First-principles data

In5N2PSb2 in Imm2, orthorhombic | WC (remark: doubtful: it includes the strain energy of another functional's geometry) | formation enthalpy: 0.08 eV per atom